Task: estimate the DD-PBE0 on HSE06 geometries result for a magnesium dopant on a silicon site in beta-SiC (3C polytype, charge +1, spin 3/2, about Td symmetry) (remark: such values missed their lab check; not corrected for spin contamination; values under 150 MHz may be the supercell's).
Answer: zero-field splitting D (spin-spin part only) 0.00 MHz and size of the zero-field splitting E (spin-spin part only) 0.00 MHz